Simulation summary

| compound | symmetry | method | theoretical E_gap [eV] |
|---|---|---|---|
| HfS4Sn | P2/m | rVV10 | 0.0 |